First-principles data

Task: estimate the DFT (LDA) result for rocksalt InN in Fm-3m.
Answer: shear modulus (Hill average) 109.8 GPa, Young's modulus (Hill average) 276.1 GPa, elastic constant C11 306.4 GPa, elastic constant C12 130.8 GPa and elastic constant C44 127.5 GPa